Relaxed structures from a DFT study of a Si dangling bond (backed by two Si and one O) near the interface of HfSiO4 on Si(001)

They can include metastable forms and reference structures, such as a clean host or a free molecule. Learned potentials proposed many of the starting structures, and made any amorphous part.

A reaction's end (H5Hf19O88Si123, charge +1), relaxed in r2SCAN:
235
Lattice="10.8885 0 0 0 10.8885 0 -1.2979 0.0441 32.6726" pbc="T T T"
O 9.242 1.446 0.128
O 1.21 3.956 0.054
O 3.592 6.828 0.062
Si 4.824 5.786 0.444
Si 5.632 10.26 0.448
Si 0.249 5.234 0.457
Si 8.098 2.512 0.626
Si 7.436 8.664 0.618
Si 10.347 0.365 0.68
Si 2.282 2.9 0.74
Si 2.553 7.937 0.723
Si 9.325 4.194 1.725
Si 6.482 1.252 1.766
Si 6.455 6.889 1.791
Si 3.845 9.544 1.849
Si 3.845 4.163 1.903
Si 9.194 9.584 1.875
Si 1.043 1.427 2.034
Si 1.106 6.739 2.058
Si 5.195 2.701 3.15
Si 7.892 5.504 3.085
Si 2.469 0.014 3.223
Si 10.563 8.189 3.217
Si 7.862 0.039 3.276
Si 10.582 2.859 3.281
Si 5.129 8.166 3.278
Si 2.509 5.443 3.384
Si 6.568 4.102 4.496
Si 3.81 1.399 4.573
Si 9.23 1.439 4.598
Si 9.197 6.833 4.561
Si 1.086 9.54 4.565
Si 6.506 9.547 4.617
Si 1.083 4.115 4.679
Si 3.828 6.842 4.695
Si 10.621 0.048 5.914
Si 5.224 5.444 5.94
Si 5.152 0.04 5.956
Si 2.449 2.725 5.978
Si 7.885 2.784 5.95
Si 10.582 5.504 5.956
Si 2.43 8.213 5.983
Si 7.87 8.183 5.962
Si 1.082 1.371 7.334
Si 6.525 1.408 7.297
Si 3.829 4.108 7.296
Si 9.247 4.13 7.331
Si 6.539 6.814 7.345
Si 1.06 6.851 7.317
Si 3.797 9.575 7.34
Si 9.259 9.567 7.277
Si 7.891 0.032 8.636
Si 2.451 5.481 8.635
Si 2.442 0.032 8.714
Si -0.276 2.755 8.681
Si 5.18 2.762 8.665
Si 7.902 5.473 8.718
Si -0.284 8.219 8.664
Si 5.162 8.193 8.687
Si 3.836 1.414 10.031
Si 9.225 1.385 10.021
Si 1.116 4.127 10.018
Si 3.782 6.829 10.038
Si 9.265 6.867 10.045
Si 6.552 9.564 10.03
Si 6.52 4.107 10.062
Si 1.074 9.54 10.055
Si -0.308 0.019 11.371
Si 5.197 0.052 11.384
Si 7.862 2.716 11.414
Si 2.506 2.796 11.381
Si -0.238 5.506 11.368
Si 5.152 5.485 11.404
Si 2.435 8.18 11.426
Si 7.897 8.205 11.419
Si 1.115 1.391 12.622
Si 9.259 4.134 12.657
Si 3.845 9.568 12.718
Si 6.502 1.373 12.845
Si 3.844 4.136 12.826
Si 1.088 6.82 12.823
Si 6.505 6.846 12.765
Si 9.243 9.573 12.798
Si -0.214 2.773 13.916
Si 2.454 0.056 13.997
Si 7.866 5.416 14.042
Si 5.183 8.259 14.148
Si 5.169 2.764 14.242
Si 2.491 5.493 14.206
Si -0.305 8.19 14.159
Si 7.863 10.881 14.209
Si 9.329 1.475 15.284
Si 1.078 4.045 15.407
Si 9.11 6.836 15.428
Si 1.166 9.581 15.399
Si 3.687 1.386 15.499
Si 6.616 4.096 15.583
Si 3.879 6.884 15.569
Si 6.539 9.512 15.69
Si -0.104 0.232 16.585
Si -0.485 5.297 16.564
Si 5.66 5.903 16.741
Si 8.369 2.984 16.791
Si 2.748 8.544 16.821
Si 4.907 10.798 16.829
Si 2.043 2.459 16.874
Si 7.361 7.573 16.895
O 9.378 4.214 17.261
O 0.92 1.297 17.38
O 3.856 9.65 17.55
H 9.979 10.387 17.602
O 0.343 6.172 17.672
O 5.358 0.836 18.116
O 8.212 2.057 18.103
H 5.304 5.55 18.139
O 2.061 8.237 18.293
O 2.417 2.993 18.363
O 7.746 7.632 18.512
H 9.205 8.999 18.953
Hf 0.623 7.118 19.301
O 3.15 0.626 19.632
Si 4.783 0.99 19.611
O 9.856 8.742 19.634
O -0.261 0.513 19.81
Hf 8.841 1.747 19.949
Hf 3.185 9.399 19.881
Hf 1.538 2.12 19.95
O 9.821 5.923 20.026
O -0.097 3.289 20.131
O 4.169 7.724 20.052
O 1.997 6.194 20.247
O 7.586 0.32 20.278
O 5.104 2.422 20.264
O 4.385 5.024 20.27
O 8.335 3.671 20.428
Hf 8.123 7.157 20.437
O 1.216 9.13 20.372
Si -0.176 9.951 20.528
O 5.225 10.524 20.457
Si 9.734 4.398 20.718
Si 3.559 6.352 20.711
Si 4.258 3.6 21.034
O 2.71 3.17 21.095
O 7.567 8.921 21.252
Si 6.64 10.341 21.42
O 6.952 6.154 21.648
O 1.372 0.911 21.856
O 3.161 9.747 22.026
O -0.673 9.912 22.045
O 9.343 1.674 22.09
O 9.962 4.732 22.295
O 3.606 6.587 22.286
O 9.247 7.333 22.293
O 4.888 3.859 22.539
O 6.928 0.573 22.613
O 5.735 9.246 22.613
Si 2.654 0.28 22.698
O 3.815 1.342 22.91
Si 8.03 1.669 23.107
Si 9.642 6.033 23.214
Hf 7.316 8.005 23.235
Hf -0.188 0.387 23.332
Hf 4.117 8.192 23.33
O 7.369 3.118 23.365
Hf 6.515 4.993 23.408
O 5.712 6.963 23.918
O 8.226 5.92 24.039
O 2.081 7.989 24.019
O 1.839 10.887 24.086
Hf 4.506 2.657 24.234
O 0.016 6.23 24.165
O 8.909 0.993 24.336
O 7.829 9.161 24.657
Si 1.332 6.821 24.88
O -0.249 10.012 24.941
O 5.652 1.294 25.012
O 5.591 4.356 25.18
O 2.406 5.643 25.193
O 3.977 9.216 25.156
O 2.949 3.095 25.353
Hf 1.758 9.426 25.742
Hf 8.862 10.331 25.817
Si 2.487 4.389 26.222
O 0.959 7.678 26.201
Si 5.9 1.088 26.579
Si 4.527 9.254 26.69
O 7.445 0.701 26.908
O -1.06 1.175 26.939
O 1.029 4.297 26.945
O 5.639 8.136 27.053
O 5.077 10.707 27.086
O 1.196 10.647 27.194
O 5.581 2.48 27.296
Hf 5.681 4.408 27.263
O 3.559 4.62 27.444
O 8.969 9.162 27.398
O 3.143 9.102 27.499
O 7.605 4.704 27.742
Si 0.205 0.787 27.816
O 1.127 2.026 28.39
Si 5.791 7.647 28.622
Hf 8.401 1.108 28.684
O 5.17 6.143 28.659
Hf 0.582 4.101 28.798
O 9.553 3.202 28.892
Si 8.466 8.889 28.905
O 3.533 0.854 29.043
Si 8.632 4.597 28.993
O 7.376 7.677 28.993
O -0.939 5.608 29.063
O -0.592 0.305 29.175
O 5.239 3.812 29.525
O 7.833 10.271 29.452
Si 2.309 1.704 29.571
O 1.607 5.722 29.649
O 4.899 8.582 29.568
Hf 3.656 5.056 29.721
Hf 3.347 9.796 29.682
O 7.149 2.077 29.77
O -1.091 8.515 29.818
O 2.402 3.315 29.895
O 1.617 8.787 29.922
O 7.706 4.551 30.333
Si 6.529 3.401 30.428
Hf 0.168 7.027 30.412
O 1.58 0.673 30.599
Hf 0.193 10.109 30.742
O 3.976 5.389 31.597
O 3.854 10.277 31.564
O -0.963 6.111 31.723
H 6.558 8.306 31.919
O 6.09 3.19 31.957
O -1.051 10.81 32.031
O 0.4 8.436 32.057
H 1.692 2.243 32.322

A reaction's end (H5Hf19O88Si123, charge +1), relaxed in r2SCAN:
235
Lattice="10.8885 0 0 0 10.8885 0 -1.2979 0.0441 32.6726" pbc="T T T"
O 9.235 1.435 0.135
O 1.195 3.941 0.058
O 3.585 6.82 0.067
Si 0.245 5.231 0.446
Si 4.819 5.779 0.433
Si 5.622 10.252 0.446
Si 8.095 2.508 0.624
Si 7.425 8.654 0.616
Si 10.342 0.354 0.678
Si 2.271 2.889 0.738
Si 2.546 7.932 0.721
Si 9.319 4.189 1.722
Si 6.473 1.246 1.758
Si 6.443 6.88 1.788
Si 3.835 9.536 1.85
Si 3.835 4.154 1.894
Si 9.182 9.574 1.87
Si 1.032 1.419 2.036
Si 1.096 6.732 2.052
Si 5.18 2.69 3.14
Si 7.878 5.493 3.079
Si 10.547 8.177 3.21
Si 2.454 10.89 3.222
Si 7.847 0.029 3.267
Si 10.568 2.85 3.279
Si 5.115 8.155 3.274
Si 2.495 5.432 3.374
Si 6.551 4.09 4.487
Si 3.795 1.39 4.566
Si 9.212 1.428 4.59
Si 9.18 6.822 4.554
Si 1.066 9.528 4.559
Si 6.49 9.538 4.61
Si 1.068 4.106 4.673
Si 3.81 6.831 4.687
Si 5.133 0.028 5.947
Si 10.596 0.034 5.907
Si 7.864 2.771 5.942
Si 5.203 5.43 5.931
Si 10.563 5.493 5.947
Si 2.432 2.714 5.969
Si 2.409 8.199 5.974
Si 7.85 8.171 5.953
Si 1.06 1.358 7.318
Si 6.503 1.397 7.29
Si 3.808 4.098 7.29
Si 9.226 4.117 7.318
Si 1.038 6.839 7.31
Si 6.515 6.801 7.333
Si 3.774 9.563 7.327
Si 9.23 9.554 7.273
Si 7.86 0.017 8.633
Si 2.426 5.468 8.629
Si 2.415 0.02 8.697
Si -0.299 2.739 8.664
Si 5.156 2.75 8.658
Si 7.876 5.457 8.702
Si -0.31 8.204 8.655
Si 5.134 8.178 8.672
Si 3.802 1.402 10.016
Si 9.203 1.372 10.007
Si 1.089 4.106 10.004
Si 3.756 6.82 10.028
Si 9.234 6.848 10.03
Si 1.046 9.533 10.039
Si 6.511 9.546 10.024
Si 6.496 4.094 10.052
Si -0.271 5.478 11.347
Si 5.145 0.035 11.374
Si 7.837 2.697 11.399
Si 2.481 2.783 11.374
Si 5.127 5.474 11.39
Si 2.396 8.171 11.41
Si 7.861 8.183 11.403
Si -0.334 10.896 11.36
Si 1.081 1.384 12.62
Si 9.22 4.121 12.651
Si 3.789 9.554 12.724
Si 6.466 1.351 12.813
Si 3.821 4.128 12.812
Si 1.051 6.797 12.788
Si 6.47 6.833 12.757
Si 9.21 9.555 12.77
Si -0.222 2.787 13.918
Si 2.41 0.07 14.029
Si 7.831 5.403 14.039
Si -0.372 8.134 14.119
Si 5.143 8.248 14.135
Si 5.16 2.751 14.212
Si 2.46 5.496 14.176
Si 7.799 10.832 14.171
Si 9.204 1.493 15.226
Si 1.059 4.08 15.409
Si 9.061 6.814 15.438
Si 1.146 9.428 15.383
Si 3.698 1.403 15.5
Si 3.848 6.867 15.547
Si 6.59 4.075 15.576
Si 6.497 9.48 15.682
Si 0.019 0.342 16.192
Si -0.499 5.321 16.592
Si 5.606 5.865 16.722
Si 8.342 2.993 16.822
Si 4.899 10.798 16.828
Si 2.071 2.514 16.856
Si 7.3 7.536 16.9
Si 2.76 8.506 16.862
O 0.943 1.281 17.119
O 9.374 4.202 17.253
O 3.84 9.655 17.509
H 8.644 10.446 17.636
O 0.324 6.2 17.675
H 8.936 9.824 17.931
O 5.356 0.82 18.116
O 8.217 2.03 18.095
H 5.218 5.503 18.107
O 2.071 8.214 18.304
O 2.317 2.95 18.385
O 7.623 7.536 18.506
Hf 0.59 7.155 19.339
O 3.152 0.658 19.636
Si 4.788 1.008 19.618
O -0.301 0.433 19.774
O 9.92 8.565 19.754
Hf 8.854 1.714 19.969
O 9.818 5.884 20.014
Hf 3.2 9.434 19.957
Hf 1.548 2.138 20.077
O 4.164 7.747 20.078
O 5.099 2.459 20.229
O -0.102 3.267 20.181
O 7.513 0.393 20.305
O 4.377 5.062 20.258
O 1.974 6.237 20.318
O 8.329 3.632 20.43
Hf 8.239 7.289 20.384
O 1.272 9.198 20.374
Si -0.225 9.844 20.498
O 5.204 10.549 20.486
Si 9.709 4.39 20.735
Si 3.542 6.38 20.737
Si 4.29 3.643 21.03
O 2.737 3.222 21.135
O 7.604 8.995 21.277
Si 6.627 10.37 21.458
O 7.059 6.226 21.666
O 1.399 0.955 21.899
O 9.346 1.661 22.096
O 3.178 9.774 22.074
O -0.633 9.927 22.053
O 9.938 4.734 22.308
O 3.641 6.59 22.314
O 9.31 7.372 22.342
O 4.944 3.888 22.518
O 5.745 9.255 22.616
Si 2.679 0.308 22.745
O 6.925 0.589 22.657
O 3.842 1.371 22.924
Si 8.04 1.679 23.126
Si 9.673 6.051 23.229
Hf 7.362 8.014 23.212
Hf -0.178 0.384 23.335
O 7.386 3.132 23.378
Hf 6.578 5.041 23.367
Hf 4.154 8.193 23.355
O 5.752 6.975 23.92
O 2.103 8 24.032
O 8.266 5.939 24.073
O 1.855 10.912 24.122
Hf 4.572 2.696 24.225
O 0.068 6.191 24.169
O 8.927 1.002 24.351
O 7.843 9.168 24.661
Si 1.361 6.822 24.885
O 5.679 1.312 25.02
O -0.231 10.01 24.956
O 5.631 4.387 25.174
O 2.457 5.664 25.211
O 3.99 9.228 25.174
O 3.005 3.114 25.343
Hf 1.761 9.429 25.748
Hf 8.872 10.329 25.816
Si 2.526 4.395 26.218
O 0.975 7.675 26.206
Si 5.917 1.105 26.586
Si 4.542 9.277 26.703
O 7.455 0.694 26.918
O -1.048 1.18 26.948
O 1.064 4.292 26.935
O 5.664 8.17 27.072
O 5.072 10.738 27.095
Hf 5.712 4.431 27.237
O 1.202 10.628 27.226
O 5.623 2.502 27.303
O 8.98 9.166 27.406
O 3.587 4.617 27.453
O 3.164 9.106 27.521
O 7.629 4.724 27.745
Si 0.214 0.785 27.824
O 1.14 2.025 28.392
Si 5.805 7.659 28.632
Hf 8.411 1.11 28.685
O 5.186 6.155 28.652
Hf 0.602 4.104 28.784
O 9.572 3.213 28.891
Si 8.476 8.896 28.91
Si 8.651 4.607 28.995
O 7.388 7.683 29.011
O 3.546 0.854 29.059
O -0.919 5.618 29.062
O -0.586 0.315 29.188
O 5.257 3.821 29.535
O 7.844 10.276 29.462
Si 2.318 1.705 29.576
O 1.623 5.725 29.641
O 4.909 8.582 29.59
Hf 3.677 5.055 29.705
Hf 3.349 9.79 29.672
O 7.171 2.082 29.785
O -1.081 8.519 29.822
O 2.412 3.317 29.896
O 1.618 8.78 29.928
O 7.727 4.558 30.338
Si 6.548 3.409 30.43
Hf 0.181 7.026 30.399
O 1.584 0.675 30.603
Hf 0.198 10.109 30.741
O 3.979 5.391 31.593
O 3.844 10.27 31.568
O -0.952 6.109 31.719
H 6.548 8.293 31.919
O 6.101 3.199 31.96
O -1.047 10.803 32.038
O 0.4 8.436 32.06
H 1.678 2.225 32.323

A reaction's end (H5Hf19O88Si123, charge +1), relaxed in HSE06:
235
Lattice="10.8885 0 0 0 10.8885 0 -1.2979 0.0441 32.6726" pbc="T T T"
O 1.187 3.942 0.093
O 3.585 6.816 0.094
O 9.237 1.429 0.158
Si 0.237 5.228 0.478
Si 4.813 5.774 0.461
Si 5.618 10.25 0.473
Si 8.095 2.499 0.638
Si 7.417 8.656 0.65
Si 10.338 0.348 0.705
Si 2.544 7.926 0.74
Si 2.264 2.89 0.766
Si 9.314 4.184 1.74
Si 6.473 1.242 1.778
Si 6.44 6.876 1.811
Si 3.831 4.152 1.92
Si 3.834 9.53 1.87
Si 9.177 9.574 1.899
Si 1.029 1.414 2.058
Si 1.093 6.732 2.074
Si 7.878 5.49 3.097
Si 5.181 2.687 3.159
Si 10.546 8.176 3.232
Si 2.457 10.887 3.239
Si 7.844 0.03 3.29
Si 10.565 2.849 3.296
Si 5.114 8.151 3.293
Si 2.494 5.432 3.396
Si 6.554 4.087 4.502
Si 3.797 1.386 4.581
Si 9.214 1.428 4.607
Si 9.18 6.818 4.571
Si 1.071 9.526 4.574
Si 6.49 9.534 4.627
Si 1.068 4.103 4.688
Si 3.811 6.829 4.706
Si 10.604 0.034 5.915
Si 5.208 5.428 5.942
Si 5.135 0.025 5.961
Si 2.433 2.71 5.981
Si 7.867 2.771 5.956
Si 10.565 5.489 5.961
Si 2.412 8.199 5.989
Si 7.853 8.168 5.966
Si 1.065 1.355 7.332
Si 6.508 1.393 7.298
Si 3.813 4.094 7.294
Si 9.229 4.114 7.332
Si 1.042 6.835 7.318
Si 6.52 6.798 7.344
Si 3.778 9.56 7.341
Si 9.243 9.553 7.274
Si 7.874 0.014 8.63
Si 2.435 5.466 8.63
Si 2.42 0.016 8.71
Si -0.295 2.737 8.675
Si 5.161 2.747 8.66
Si 7.881 5.455 8.713
Si -0.304 8.203 8.658
Si 5.142 8.176 8.681
Si 3.814 1.399 10.02
Si 9.206 1.367 10.013
Si 1.098 4.109 10.004
Si 3.763 6.814 10.032
Si 9.242 6.851 10.033
Si 1.054 9.522 10.046
Si 6.535 9.544 10.017
Si 6.499 4.089 10.055
Si -0.26 5.486 11.344
Si 5.177 0.032 11.359
Si 7.838 2.695 11.402
Si 2.487 2.782 11.369
Si 5.133 5.469 11.393
Si 2.412 8.164 11.416
Si 7.873 8.183 11.408
Si -0.33 10.887 11.359
Si 1.097 1.371 12.601
Si 9.236 4.119 12.631
Si 3.832 9.553 12.696
Si 6.474 1.347 12.824
Si 3.824 4.121 12.811
Si 1.061 6.796 12.798
Si 6.483 6.827 12.756
Si 9.217 9.551 12.781
Si -0.24 2.754 13.881
Si 2.449 0.047 13.972
Si 7.85 5.396 14.024
Si -0.336 8.157 14.131
Si 5.157 8.243 14.131
Si 5.148 2.742 14.217
Si 2.464 5.479 14.182
Si 7.82 10.843 14.187
Si 9.283 1.456 15.232
Si 1.169 9.534 15.338
Si 1.048 4.026 15.368
Si 9.081 6.816 15.417
Si 3.67 1.38 15.49
Si 3.846 6.874 15.541
Si 6.6 4.066 15.551
Si 6.504 9.482 15.685
Si -0.089 0.223 16.452
Si -0.505 5.274 16.534
Si 5.62 5.867 16.686
Si 2.006 2.45 16.846
Si 8.356 2.956 16.765
Si 2.724 8.536 16.819
Si 4.882 10.79 16.825
Si 7.318 7.528 16.879
O 9.362 4.183 17.214
O 0.898 1.263 17.299
O 3.815 9.661 17.54
H 10.028 10.363 17.517
O 0.34 6.108 17.646
O 5.341 0.82 18.115
O 8.236 2.042 18.094
H 5.245 5.502 18.073
O 2.342 3.004 18.337
O 2.02 8.241 18.273
O 7.634 7.503 18.494
H -0.55 10.866 18.768
Hf 0.616 7.066 19.274
Si 4.798 1.009 19.617
O -0.493 0.21 19.734
O 3.151 0.706 19.652
O 9.934 8.434 19.79
Hf 3.191 9.44 19.889
Hf 8.723 1.779 19.983
Hf 1.653 2.259 20.05
O 9.827 5.83 20.009
O 4.148 7.763 20.033
O 5.115 2.462 20.236
O -0.151 3.185 20.187
O 2.023 6.174 20.239
O 7.412 0.432 20.301
O 4.468 5.095 20.262
Hf 8.215 7.233 20.363
O 1.275 9.157 20.398
O 8.29 3.668 20.478
O 5.167 10.529 20.475
Si -0.242 9.647 20.599
Si 3.569 6.388 20.698
Si 9.715 4.364 20.75
Si 4.359 3.681 21.028
O 2.785 3.328 21.13
O 7.599 8.984 21.238
Si 6.597 10.345 21.449
O 7.056 6.216 21.688
O 1.369 0.963 21.819
O 3.171 9.79 22.049
O 9.316 1.621 22.077
O -0.645 9.896 22.103
O 9.965 4.714 22.316
O 3.624 6.625 22.271
O 9.302 7.344 22.327
O 4.97 3.893 22.529
O 5.742 9.239 22.591
Si 2.651 0.324 22.684
O 6.923 0.544 22.668
O 3.789 1.41 22.897
Si 8.023 1.649 23.13
Si 9.677 6.038 23.224
Hf 7.357 8.002 23.189
Hf -0.183 0.407 23.344
Hf 4.139 8.203 23.343
O 7.384 3.103 23.378
Hf 6.586 5.027 23.405
O 5.746 6.974 23.902
O 2.104 8.001 24.032
O 1.827 0.048 24.065
O 8.281 5.919 24.076
Hf 4.539 2.699 24.229
O 0.074 6.197 24.154
O 8.931 1.002 24.349
O 7.872 9.143 24.638
Si 1.351 6.833 24.889
O 5.624 1.305 25.024
O -0.234 10.043 24.952
O 5.623 4.372 25.18
O 2.439 5.681 25.237
O 3.977 9.239 25.169
O 2.979 3.136 25.339
Hf 1.754 9.447 25.737
Hf 8.861 10.314 25.818
Si 2.51 4.405 26.233
O 0.947 7.704 26.186
Si 5.898 1.094 26.584
Si 4.514 9.275 26.705
O 7.439 0.68 26.899
O -1.071 1.171 26.959
O 1.055 4.292 26.951
O 5.621 8.156 27.07
O 5.062 10.727 27.102
O 1.194 10.667 27.189
O 5.621 2.491 27.302
Hf 5.698 4.419 27.265
O 8.971 9.16 27.409
O 3.579 4.612 27.46
O 3.13 9.12 27.506
Si 0.199 0.787 27.829
O 7.616 4.718 27.755
O 1.115 2.024 28.411
Si 5.777 7.656 28.631
Hf 8.398 1.102 28.679
O 5.167 6.149 28.664
Hf 0.585 4.101 28.798
O 9.557 3.205 28.89
Si 8.463 8.889 28.912
Si 8.638 4.594 29.003
O 7.361 7.691 28.999
O 3.518 0.852 29.076
O -0.933 5.601 29.079
O -0.597 0.3 29.185
O 5.253 3.822 29.541
O 7.836 10.271 29.455
Si 2.293 1.7 29.593
O 4.881 8.579 29.58
Hf 3.661 5.046 29.735
O 1.606 5.717 29.66
Hf 3.336 9.797 29.708
O 7.16 2.079 29.775
O -1.101 8.506 29.831
O 2.395 3.311 29.902
O 1.602 8.795 29.937
O 7.717 4.544 30.342
Si 6.542 3.396 30.437
Hf 0.161 7.017 30.427
O 1.562 0.672 30.617
Hf 0.176 10.103 30.758
O 3.96 5.38 31.615
O 3.841 10.267 31.591
O -0.957 6.099 31.744
O 6.105 3.178 31.965
H 6.542 8.3 31.953
O 0.403 8.424 32.068
O -1.057 10.787 32.064
H 1.664 2.237 32.34

A reaction's end (H5Hf19O88Si123, charge +1), relaxed in HSE06:
235
Lattice="10.8885 0 0 0 10.8885 0 -1.2979 0.0441 32.6726" pbc="T T T"
O 1.181 3.939 0.099
O 3.585 6.818 0.101
O 9.236 1.429 0.163
Si 0.236 5.23 0.472
Si 4.814 5.774 0.452
Si 5.615 10.25 0.471
Si 8.096 2.502 0.637
Si 7.414 8.657 0.649
Si 10.339 0.348 0.705
Si 2.541 7.928 0.738
Si 2.26 2.888 0.765
Si 9.313 4.186 1.739
Si 6.471 1.244 1.773
Si 6.436 6.875 1.808
Si 3.83 4.153 1.913
Si 3.83 9.531 1.87
Si 9.174 9.575 1.897
Si 1.026 1.415 2.061
Si 1.089 6.733 2.071
Si 7.873 5.49 3.094
Si 5.177 2.687 3.153
Si 10.541 8.176 3.229
Si 2.452 10.886 3.239
Si 7.839 0.031 3.285
Si 10.561 2.851 3.296
Si 5.109 8.151 3.289
Si 2.491 5.432 3.389
Si 6.547 4.088 4.498
Si 3.793 1.388 4.577
Si 9.206 1.429 4.603
Si 9.174 6.819 4.567
Si 1.062 9.526 4.572
Si 6.484 9.536 4.621
Si 1.064 4.106 4.685
Si 3.805 6.829 4.701
Si 10.592 0.033 5.912
Si 5.2 5.428 5.937
Si 5.129 0.026 5.956
Si 2.428 2.713 5.976
Si 7.859 2.771 5.952
Si 10.559 5.492 5.956
Si 2.404 8.198 5.984
Si 7.845 8.169 5.96
Si 1.056 1.357 7.321
Si 6.498 1.395 7.295
Si 3.804 4.096 7.292
Si 9.222 4.116 7.324
Si 1.034 6.838 7.315
Si 6.511 6.799 7.336
Si 3.77 9.563 7.332
Si 9.228 9.554 7.274
Si 7.858 0.015 8.631
Si 2.424 5.467 8.628
Si 2.41 0.02 8.698
Si -0.302 2.737 8.664
Si 5.152 2.749 8.657
Si 7.872 5.456 8.703
Si -0.314 8.206 8.654
Si 5.131 8.177 8.672
Si 3.798 1.402 10.011
Si 9.199 1.371 10.003
Si 1.088 4.103 9.998
Si 6.492 4.093 10.049
Si 3.753 6.819 10.025
Si 9.231 6.849 10.024
Si 1.043 9.531 10.037
Si 6.511 9.545 10.018
Si -0.274 5.478 11.333
Si 5.143 0.034 11.361
Si 7.833 2.695 11.391
Si 2.479 2.783 11.369
Si 5.124 5.474 11.383
Si 2.394 8.17 11.403
Si 7.858 8.181 11.396
Si -0.338 10.896 11.353
Si 1.079 1.383 12.609
Si 9.217 4.124 12.632
Si 6.469 6.832 12.748
Si 3.792 9.555 12.707
Si 6.459 1.35 12.8
Si 3.82 4.128 12.803
Si 1.049 6.792 12.774
Si 9.206 9.554 12.759
Si -0.229 2.791 13.896
Si 2.415 0.066 14.008
Si 7.829 5.4 14.024
Si -0.376 8.128 14.098
Si 5.145 8.249 14.12
Si 5.157 2.751 14.2
Si 2.459 5.495 14.163
Si 7.789 10.828 14.153
Si 9.188 1.501 15.191
Si 1.152 9.42 15.346
Si 1.055 4.078 15.39
Si 9.057 6.812 15.418
Si 3.695 1.402 15.483
Si 3.849 6.871 15.526
Si 6.593 4.074 15.56
Si 6.493 9.478 15.671
Si 0.014 0.338 16.123
Si -0.503 5.319 16.57
Si 5.608 5.869 16.696
Si 2.053 2.498 16.827
Si 8.343 2.986 16.806
Si 2.757 8.51 16.842
Si 4.892 10.798 16.815
Si 7.304 7.535 16.886
O 0.929 1.264 17.06
O 9.373 4.197 17.218
O 3.83 9.659 17.485
H 8.829 10.411 17.498
O 0.307 6.195 17.661
H 9.15 9.81 17.813
O 5.347 0.812 18.108
O 8.236 2.03 18.083
H 5.21 5.5 18.076
O 2.065 8.214 18.278
O 2.281 2.916 18.361
O 7.636 7.533 18.487
Hf 0.599 7.151 19.317
O 3.161 0.66 19.639
Si 4.793 1.008 19.613
O 9.932 8.561 19.746
O -0.302 0.43 19.772
Hf 8.854 1.713 19.964
O 9.826 5.882 20.012
O 4.163 7.749 20.05
Hf 3.207 9.438 19.958
Hf 1.553 2.139 20.08
O 5.102 2.462 20.218
O -0.098 3.263 20.186
O 7.511 0.395 20.301
O 4.389 5.068 20.257
O 1.986 6.239 20.294
O 8.341 3.633 20.424
Hf 8.246 7.289 20.371
O 1.28 9.2 20.354
Si -0.216 9.841 20.49
O 5.208 10.551 20.482
Si 9.717 4.39 20.732
Si 3.549 6.388 20.719
Si 4.3 3.648 21.022
O 2.751 3.228 21.119
O 7.605 8.992 21.266
Si 6.633 10.368 21.451
O 7.075 6.231 21.665
O 1.402 0.958 21.899
O -0.618 9.923 22.041
O 9.343 1.652 22.094
O 3.181 9.78 22.073
O 9.945 4.738 22.303
O 3.642 6.619 22.291
O 9.312 7.371 22.332
O 4.95 3.886 22.512
O 5.751 9.252 22.61
Si 2.677 0.31 22.744
O 6.932 0.579 22.654
O 3.829 1.377 22.937
Si 8.042 1.672 23.124
Si 9.677 6.054 23.218
Hf 7.368 8.011 23.201
Hf -0.18 0.379 23.33
O 7.388 3.122 23.373
Hf 6.589 5.037 23.362
Hf 4.161 8.196 23.362
O 5.759 6.971 23.904
O 2.115 7.993 24.044
O 8.273 5.939 24.063
O 1.847 10.907 24.112
Hf 4.569 2.704 24.227
O 0.072 6.198 24.157
O 8.929 0.997 24.347
O 7.861 9.151 24.657
Si 1.357 6.822 24.888
O 5.669 1.322 25.026
O -0.235 10.018 24.954
O 5.639 4.387 25.17
O 2.443 5.663 25.226
O 3.982 9.229 25.186
O 3.007 3.125 25.347
Hf 1.751 9.431 25.747
Hf 8.867 10.322 25.817
Si 2.523 4.395 26.229
O 0.96 7.68 26.198
Si 5.912 1.108 26.587
Si 4.525 9.288 26.716
O 7.445 0.682 26.919
O 1.07 4.279 26.95
O -1.063 1.173 26.965
O 5.64 8.179 27.087
O 5.058 10.75 27.095
Hf 5.712 4.434 27.24
O 1.186 10.637 27.215
O 5.635 2.507 27.304
O 8.973 9.171 27.417
O 3.59 4.617 27.458
O 3.148 9.123 27.53
Si 0.202 0.779 27.835
O 7.626 4.727 27.753
O 1.124 2.017 28.41
Si 5.786 7.662 28.642
Hf 8.402 1.104 28.688
O 5.176 6.154 28.658
Hf 0.592 4.097 28.793
O 9.563 3.21 28.892
Si 8.466 8.896 28.918
Si 8.644 4.599 29.001
O 7.368 7.694 29.014
O 3.527 0.847 29.085
O -0.925 5.605 29.079
O -0.596 0.308 29.197
O 5.257 3.825 29.549
O 7.842 10.274 29.472
Si 2.299 1.697 29.593
O 4.887 8.573 29.601
Hf 3.67 5.046 29.721
O 1.611 5.715 29.656
Hf 3.337 9.789 29.701
O 7.167 2.082 29.787
O -1.095 8.51 29.834
O 2.4 3.31 29.9
O 1.602 8.787 29.943
O 7.724 4.55 30.343
Si 6.548 3.403 30.438
Hf 0.166 7.017 30.416
O 1.567 0.67 30.62
Hf 0.179 10.103 30.757
O 3.96 5.385 31.609
O 3.837 10.265 31.595
O -0.953 6.101 31.743
O 6.111 3.189 31.969
H 6.54 8.299 31.954
O 0.401 8.424 32.071
O -1.05 10.787 32.072
H 1.656 2.23 32.34
